Simulation summary

| crystal | space group | case | theory | remark | result |
|---|---|---|---|---|---|
| strontium gallium tantalate | I4/m | hole-type charge carriers | HSE06+SOC | - | Seebeck coefficient at 900 K (doping 1e+18 per cm³) 836 μV/K; Seebeck coefficient at 900 K (doping 1e+19 per cm³) 637 μV/K; Seebeck coefficient at 900 K (doping 1e+20 per cm³) 439 μV/K; Seebeck coefficient at 900 K (doping 1e+21 per cm³) 243 μV/K |
| Y(SeO4)F | C2/m | electrons | HSE06+SOC | - | Seebeck coefficient at 900 K (doping 1e+18 per cm³) -687 μV/K; Seebeck coefficient at 900 K (doping 1e+19 per cm³) -489 μV/K; Seebeck coefficient at 900 K (doping 1e+20 per cm³) -298 μV/K; Seebeck coefficient at 900 K (doping 1e+21 per cm³) -136 μV/K |
| Cu2ZnSnTe2Se2 | Fmm2 | hole-type charge carriers | r²SCAN+SOC | The undoped crystal's own electrons and holes change the coefficient by 10 μV/K or more up to 10²⁰ per cm³ at 300 K, up to 10²⁰ at 600 K and up to 10²¹ at 900 K, and the second set's often at heavier doping and lower temperature too. Those values hang on the overlap, and on giving electrons and holes the same relaxation time. r2SCAN can close a real gap. HSE06 gives these bands a gap of 0.19 eV | Seebeck coefficient at 900 K (doping 1e+18 per cm³) 8 μV/K; Seebeck coefficient at 900 K (doping 1e+19 per cm³) 13 μV/K; Seebeck coefficient at 900 K (doping 1e+20 per cm³) 53 μV/K; Seebeck coefficient at 900 K (doping 1e+21 per cm³) 116 μV/K |
| sodium peroxide | P-62m | n-type carriers | r²SCAN+SOC | - | Seebeck coefficient at 900 K (doping 1e+18 per cm³) -626 μV/K; Seebeck coefficient at 900 K (doping 1e+19 per cm³) -428 μV/K; Seebeck coefficient at 900 K (doping 1e+20 per cm³) -237 μV/K; Seebeck coefficient at 900 K (doping 1e+21 per cm³) -94 μV/K |
| olivine-type LiScSiO4 | - | n-type carriers | r²SCAN+SOC | - | Seebeck coefficient at 900 K (doping 1e+18 per cm³) -842 μV/K; Seebeck coefficient at 900 K (doping 1e+19 per cm³) -644 μV/K; Seebeck coefficient at 900 K (doping 1e+20 per cm³) -445 μV/K; Seebeck coefficient at 900 K (doping 1e+21 per cm³) -249 μV/K |
| BaZnOTe | P6_3mc | hole-type charge carriers | HSE06+SOC | - | Seebeck coefficient at 900 K (doping 1e+18 per cm³) 580 μV/K; Seebeck coefficient at 900 K (doping 1e+19 per cm³) 382 μV/K; Seebeck coefficient at 900 K (doping 1e+20 per cm³) 193 μV/K; Seebeck coefficient at 900 K (doping 1e+21 per cm³) 68 μV/K |
| KTbGeS4 | P2_1 | n-type carriers | HSE | - | Seebeck coefficient at 900 K (doping 1e+18 per cm³) -706 μV/K; Seebeck coefficient at 900 K (doping 1e+19 per cm³) -508 μV/K; Seebeck coefficient at 900 K (doping 1e+20 per cm³) -311 μV/K; Seebeck coefficient at 900 K (doping 1e+21 per cm³) -121 μV/K |
| Pt5InP | P4/mmm | hole-type charge carriers | r²SCAN+SOC | The undoped crystal's own electrons and holes change the coefficient by 10 μV/K or more up to 10²⁰ per cm³ at 300 K, up to 10²¹ at 600 K and up to 10²¹ at 900 K, and the second set's often at heavier doping and lower temperature too. Those values, of which some even have their sign reversed, hang on the overlap, and on giving electrons and holes the same relaxation time. r2SCAN can close a real gap. HSE06 gives these bands no gap | Seebeck coefficient at 900 K (doping 1e+18 per cm³) -7 μV/K; Seebeck coefficient at 900 K (doping 1e+19 per cm³) -7 μV/K; Seebeck coefficient at 900 K (doping 1e+20 per cm³) -6 μV/K; Seebeck coefficient at 900 K (doping 1e+21 per cm³) 1 μV/K |
| SrCl2·2H2O | C2/c | n-type carriers | r²SCAN+SOC | - | Seebeck coefficient at 900 K (doping 1e+18 per cm³) -522 μV/K; Seebeck coefficient at 900 K (doping 1e+19 per cm³) -325 μV/K; Seebeck coefficient at 900 K (doping 1e+20 per cm³) -146 μV/K |
| S | P3221 | holes | HSE06+SOC | - | Seebeck coefficient at 900 K (doping 1e+18 per cm³) 764 μV/K; Seebeck coefficient at 900 K (doping 1e+19 per cm³) 565 μV/K; Seebeck coefficient at 900 K (doping 1e+20 per cm³) 368 μV/K; Seebeck coefficient at 900 K (doping 1e+21 per cm³) 178 μV/K |
| Y2AgP2O | C2/m | hole-type charge carriers | r²SCAN+SOC | The undoped crystal's own electrons and holes change the coefficient by 10 μV/K or more up to 10¹⁹ per cm³ at 300 K, up to 10²⁰ at 600 K and up to 10²⁰ at 900 K, and the second set's often at heavier doping and lower temperature too. Those values, of which some even have their sign reversed, hang on the gap, and on giving electrons and holes the same relaxation time. r2SCAN usually makes a gap too narrow. HSE06 gives these bands a gap of 0.35 eV | Seebeck coefficient at 900 K (doping 1e+18 per cm³) 3 μV/K; Seebeck coefficient at 900 K (doping 1e+19 per cm³) 20 μV/K; Seebeck coefficient at 900 K (doping 1e+20 per cm³) 137 μV/K; Seebeck coefficient at 900 K (doping 1e+21 per cm³) 91 μV/K |
| BiB4O6(OH)3 | P-1 | n-type carriers | r²SCAN+SOC | The electrons are so heavy that they may hop rather than move in bands, which the calculation assumes | Seebeck coefficient at 900 K (doping 1e+18 per cm³) -755 μV/K; Seebeck coefficient at 900 K (doping 1e+19 per cm³) -557 μV/K; Seebeck coefficient at 900 K (doping 1e+20 per cm³) -358 μV/K; Seebeck coefficient at 900 K (doping 1e+21 per cm³) -154 μV/K |
| NbNiAs | Pnma | electrons | r²SCAN+SOC | The undoped crystal's own electrons and holes change the coefficient by 10 μV/K or more up to 10²¹ per cm³ at 300 K, up to 10²¹ at 600 K and up to 10²¹ at 900 K, and the second set's often at heavier doping and lower temperature too. Those values, of which some even have their sign reversed, hang on the overlap, and on giving electrons and holes the same relaxation time. r2SCAN can close a real gap. HSE06 gives these bands no gap | Seebeck coefficient at 900 K (doping 1e+18 per cm³) -2 μV/K; Seebeck coefficient at 900 K (doping 1e+19 per cm³) -2 μV/K; Seebeck coefficient at 900 K (doping 1e+20 per cm³) -5 μV/K; Seebeck coefficient at 900 K (doping 1e+21 per cm³) -30 μV/K |
| CuH10C10P2O2I | C2 | hole-type charge carriers | r²SCAN+SOC | - | Seebeck coefficient at 900 K (doping 1e+18 per cm³) 681 μV/K; Seebeck coefficient at 900 K (doping 1e+19 per cm³) 483 μV/K; Seebeck coefficient at 900 K (doping 1e+20 per cm³) 283 μV/K; Seebeck coefficient at 900 K (doping 1e+21 per cm³) 74 μV/K |
| Sr2MgMoO6 | I4/m | electrons | r²SCAN+SOC | - | Seebeck coefficient at 900 K (doping 1e+18 per cm³) -790 μV/K; Seebeck coefficient at 900 K (doping 1e+19 per cm³) -591 μV/K; Seebeck coefficient at 900 K (doping 1e+20 per cm³) -394 μV/K; Seebeck coefficient at 900 K (doping 1e+21 per cm³) -202 μV/K |
| NaZnF3 | Pnma | electrons | HSE06+SOC | - | Seebeck coefficient at 900 K (doping 1e+18 per cm³) -546 μV/K; Seebeck coefficient at 900 K (doping 1e+19 per cm³) -349 μV/K; Seebeck coefficient at 900 K (doping 1e+20 per cm³) -165 μV/K |
| KDyS2 | R-3m | n-type carriers | HSE | - | Seebeck coefficient at 900 K (doping 1e+18 per cm³) -677 μV/K; Seebeck coefficient at 900 K (doping 1e+19 per cm³) -479 μV/K; Seebeck coefficient at 900 K (doping 1e+20 per cm³) -284 μV/K; Seebeck coefficient at 900 K (doping 1e+21 per cm³) -116 μV/K |
| calcite-type magnesium carbonate | - | hole-type charge carriers | HSE06+SOC | - | Seebeck coefficient at 900 K (doping 1e+18 per cm³) 905 μV/K; Seebeck coefficient at 900 K (doping 1e+19 per cm³) 707 μV/K; Seebeck coefficient at 900 K (doping 1e+20 per cm³) 508 μV/K; Seebeck coefficient at 900 K (doping 1e+21 per cm³) 309 μV/K |
| Ba2Pd(AsO4)2 | C2/m | holes | HSE06+SOC | The holes are so heavy that they may hop rather than move in bands, which the calculation assumes | Seebeck coefficient at 900 K (doping 1e+18 per cm³) 800 μV/K; Seebeck coefficient at 900 K (doping 1e+19 per cm³) 602 μV/K; Seebeck coefficient at 900 K (doping 1e+20 per cm³) 403 μV/K; Seebeck coefficient at 900 K (doping 1e+21 per cm³) 200 μV/K |
| Ca2HfO4 | Pbam | hole-type charge carriers | r²SCAN+SOC | - | Seebeck coefficient at 900 K (doping 1e+18 per cm³) 812 μV/K; Seebeck coefficient at 900 K (doping 1e+19 per cm³) 613 μV/K; Seebeck coefficient at 900 K (doping 1e+20 per cm³) 415 μV/K; Seebeck coefficient at 900 K (doping 1e+21 per cm³) 222 μV/K |
| Ba2HfSnO6 | Fm-3m | n-type carriers | r²SCAN+SOC | - | Seebeck coefficient at 900 K (doping 1e+18 per cm³) -634 μV/K; Seebeck coefficient at 900 K (doping 1e+19 per cm³) -437 μV/K; Seebeck coefficient at 900 K (doping 1e+20 per cm³) -252 μV/K; Seebeck coefficient at 900 K (doping 1e+21 per cm³) -102 μV/K |
| ordered Mg0.5Hg0.5Te | Pmn2_1 | n-type carriers | HSE06+SOC | - | Seebeck coefficient at 900 K (doping 1e+18 per cm³) -370 μV/K; Seebeck coefficient at 900 K (doping 1e+19 per cm³) -187 μV/K; Seebeck coefficient at 900 K (doping 1e+20 per cm³) -73 μV/K |
| ZrTi2N4 | Cmcm | hole-type charge carriers | r²SCAN+SOC | The undoped crystal's own electrons and holes change the coefficient by 10 μV/K or more up to 10²¹ per cm³ at 300 K, up to 10²¹ at 600 K and up to 10²¹ at 900 K, and the second set's often at heavier doping and lower temperature too. Those values hang on the overlap, and on giving electrons and holes the same relaxation time. r2SCAN can close a real gap. HSE06 gives these bands no gap | Seebeck coefficient at 900 K (doping 1e+18 per cm³) 5 μV/K; Seebeck coefficient at 900 K (doping 1e+19 per cm³) 5 μV/K; Seebeck coefficient at 900 K (doping 1e+20 per cm³) 9 μV/K; Seebeck coefficient at 900 K (doping 1e+21 per cm³) 43 μV/K |
| BeGeAsP | Cc | holes | HSE06+SOC | - | Seebeck coefficient at 900 K (doping 1e+18 per cm³) 621 μV/K; Seebeck coefficient at 900 K (doping 1e+19 per cm³) 425 μV/K; Seebeck coefficient at 900 K (doping 1e+20 per cm³) 242 μV/K; Seebeck coefficient at 900 K (doping 1e+21 per cm³) 101 μV/K |
| Li5NCl2 | R-3m | electrons | HSE06+SOC | - | Seebeck coefficient at 900 K (doping 1e+18 per cm³) -653 μV/K; Seebeck coefficient at 900 K (doping 1e+19 per cm³) -455 μV/K; Seebeck coefficient at 900 K (doping 1e+20 per cm³) -262 μV/K; Seebeck coefficient at 900 K (doping 1e+21 per cm³) -100 μV/K |
| Ca2Ag3AsO6 | C2/m | holes | r²SCAN+SOC | - | Seebeck coefficient at 900 K (doping 1e+18 per cm³) 775 μV/K; Seebeck coefficient at 900 K (doping 1e+19 per cm³) 582 μV/K; Seebeck coefficient at 900 K (doping 1e+20 per cm³) 385 μV/K; Seebeck coefficient at 900 K (doping 1e+21 per cm³) 200 μV/K |
| WSiO5 | C2/c | n-type carriers | HSE06+SOC | - | Seebeck coefficient at 900 K (doping 1e+18 per cm³) -764 μV/K; Seebeck coefficient at 900 K (doping 1e+19 per cm³) -566 μV/K; Seebeck coefficient at 900 K (doping 1e+20 per cm³) -368 μV/K; Seebeck coefficient at 900 K (doping 1e+21 per cm³) -177 μV/K |
| SmTiO3Cl | C2/m | hole-type charge carriers | HSE | - | Seebeck coefficient at 900 K (doping 1e+18 per cm³) 850 μV/K; Seebeck coefficient at 900 K (doping 1e+19 per cm³) 652 μV/K; Seebeck coefficient at 900 K (doping 1e+20 per cm³) 453 μV/K; Seebeck coefficient at 900 K (doping 1e+21 per cm³) 255 μV/K |
| RhSbP | P2_1/c | hole-type charge carriers | r²SCAN+SOC | The undoped crystal's own electrons and holes change the coefficient by 10 μV/K or more up to 10¹⁸ per cm³ at 600 K and up to 10¹⁹ at 900 K, and the second set's often at heavier doping and lower temperature too. Those values hang on the gap, and on giving electrons and holes the same relaxation time. r2SCAN usually makes a gap too narrow. HSE06 gives these bands a gap of 0.71 eV | Seebeck coefficient at 900 K (doping 1e+18 per cm³) 138 μV/K; Seebeck coefficient at 900 K (doping 1e+19 per cm³) 258 μV/K; Seebeck coefficient at 900 K (doping 1e+20 per cm³) 295 μV/K; Seebeck coefficient at 900 K (doping 1e+21 per cm³) 133 μV/K |
| rock-salt calcium polonide | - | n-type carriers | HSE06+SOC | - | Seebeck coefficient at 900 K (doping 1e+18 per cm³) -618 μV/K; Seebeck coefficient at 900 K (doping 1e+19 per cm³) -422 μV/K; Seebeck coefficient at 900 K (doping 1e+20 per cm³) -230 μV/K; Seebeck coefficient at 900 K (doping 1e+21 per cm³) -82 μV/K |
| cobalt diphosphide | P2_1/c | hole-type charge carriers | r²SCAN+SOC | The undoped crystal's own electrons and holes change the coefficient by 10 μV/K or more up to 10¹⁹ per cm³ at 600 K and up to 10²⁰ at 900 K, and the second set's often at heavier doping and lower temperature too. Those values hang on the gap, and on giving electrons and holes the same relaxation time. r2SCAN usually makes a gap too narrow. HSE06 gives these bands a gap of 0.77 eV | Seebeck coefficient at 900 K (doping 1e+18 per cm³) 60 μV/K; Seebeck coefficient at 900 K (doping 1e+19 per cm³) 172 μV/K; Seebeck coefficient at 900 K (doping 1e+20 per cm³) 308 μV/K; Seebeck coefficient at 900 K (doping 1e+21 per cm³) 157 μV/K |
| CuVO4 | Imma | hole-type charge carriers | r²SCAN+SOC | The undoped crystal's own electrons and holes change the coefficient by 10 μV/K or more up to 10¹⁹ per cm³ at 600 K and up to 10²⁰ at 900 K, and the second set's often at heavier doping and lower temperature too. Those values hang on the gap, and on giving electrons and holes the same relaxation time. r2SCAN usually makes a gap too narrow. HSE06 gives these bands a gap of 1.88 eV | Seebeck coefficient at 900 K (doping 1e+18 per cm³) 76 μV/K; Seebeck coefficient at 900 K (doping 1e+19 per cm³) 94 μV/K; Seebeck coefficient at 900 K (doping 1e+20 per cm³) 223 μV/K; Seebeck coefficient at 900 K (doping 1e+21 per cm³) 194 μV/K |